vacant O site near the interface of the HfO2/SiO2 stack on the (110) face of Si, 1.0 Å into the amorphous SiO2 from interface 2, the first interface of SiO2 with HfO2, at a site bonded to 2 Hf + 1 Si by DFT-HSE06 (remark: one site in one model; this method missed its lab check) → isotropic 29Si hyperfine parameter at the most spin-polarized atom in charge state +1 -891.1 MHz
a Si dangling bond (backed by three Si) near the interface of SiO2 on Si(001), 0.8 Å into the Si from interface 2 by DFT-HSE06 (remark: one site in one model; this method missed its lab check) → isotropic 29Si hyperfine parameter at the most spin-polarized atom in charge state 0 -305.8 MHz